Calculated properties

[r²SCAN+rVV10//rev-vdW-DF2] BH3* → BH2* + H* on acac-precovered Rh(111) (1.9 acac/nm²), 1.57 nm² cell, acac: acetylacetonate (remark: the same calculation in rev-vdW-DF2 missed its lab check on clean surfaces' barriers; any barrier to entering the layer is left out; the slab's lower magnetic state isn't used): ETS relative to the gas-phase reactant = -2.79 eV